r2SCAN+rVV10 gives monoclinic CsTl₂Fe₃O₆ (cesium thallium iron oxide) (P2₁) a B_0 of 37 GPa.
PBEsol gives cubic Lu₃InC (lutetium indium carbide) (Pm3̄m) a B_0 of 94 GPa.
r2SCAN gives orthorhombic magnesium scandium sulfide (Cmcm) a B_0 of 78 GPa.
r2SCAN+rVV10 gives Ca2SnS4 (P2/m) a B_0 of 61 GPa.
r2SCAN predicts that tetragonal B2 Co1 Fe4 P1 (I4/mcm) has a B_0 of 193 GPa.
r2SCAN gives orthorhombic Ti-Mo-Al compound Ti₃MoAl₂ (Cmmm) a B_0 of 142 GPa.
r2SCAN+U gives orthorhombic sodium manganate (Cmcm) a B_0 of 43 GPa.
r2SCAN+U predicts that monoclinic SrMn₃O₄ (strontium manganese oxide) (Cc) has a B_0 of 82 GPa.
r2SCAN predicts that triclinic Co5 Li1 Mn6 N24 Si12 (P1) has a B_0 of 196 GPa.
r2SCAN predicts that rhombohedral aluminum monoxycarbide (R3̄m) has a B_0 of 204 GPa.
r2SCAN gives hexagonal CrRhP (chromium rhodium phosphide) (P6̄2m) a B_0 of 185 GPa.
r2SCAN predicts that monoclinic Co-Pd-Ga compound CoPd₇Ga₄ (Pm) has a B_0 of 162 GPa.
r2SCAN gives orthorhombic yttrium oxycyanamide (Fmmm) a B_0 of 132 GPa.
r2SCAN+U+rVV10 predicts that monoclinic Fe8 H6 O15 (Pm) has a B_0 of 136 GPa.
r2SCAN gives orthorhombic Zn₂RhO₄ (zinc rhodium oxide) (Imma) a B_0 of 176 GPa.
r2SCAN predicts that Li5NbP3 (Imm2) has a B_0 of 47 GPa.
r2SCAN gives hexagonal Cm₂CoB₃ (P6/mmm) a B_0 of 126 GPa.
r2SCAN predicts that orthorhombic Sc-Fe-Co compound ScFeCo (Imma) has a B_0 of 129 GPa.
r2SCAN+rVV10 gives monoclinic SrGa₂BiAs (strontium gallium bismuth arsenide) (Pm) a B_0 of 45 GPa.
r2SCAN gives TiFe2Zn (Fm-3m) a B_0 of 123 GPa.
r2SCAN gives triclinic TaVS₆ (tantalum vanadium sulfide) (P1̄) a B_0 of 33 GPa.
r2SCAN+U predicts that triclinic SrNi₂O₄ (strontium nickel oxide) (P1̄) has a B_0 of 129 GPa.
r2SCAN predicts that chalcopyrite beryllium silicon nitride has a B_0 of 238 GPa.
r2SCAN gives Mn4Rh3Pt (P4/mmm) a B_0 of 183 GPa.
r2SCAN gives rhombohedral Al1 B6 K2 Si1 (R3m) a B_0 of 66 GPa.
r2SCAN+U gives monoclinic Ga₃MoO₆ (gallium molybdenum oxide) (Cm) a B_0 of 173 GPa.
r2SCAN predicts that TaFe3 (I-42d) has a B_0 of 193 GPa.
r2SCAN+U predicts that monoclinic Mn1 O8 P2 Sn1 (P2₁/m) has a B_0 of 44 GPa.
r2SCAN predicts that orthorhombic silver aluminum telluride (Pmc2₁) has a B_0 of 46 GPa.
r2SCAN predicts that trigonal SrZn₂N₂ (strontium zinc nitride) (P3̄m1) has a B_0 of 122 GPa.
PBEsol predicts that rhombohedral La₂Rh₃Ge (lanthanum rhodium germanide) (R3̄m) has a B_0 of 137 GPa.
r2SCAN+U gives monoclinic BaCo₄F₁₂ (barium cobalt fluoride) (C2/m) a B_0 of 79 GPa.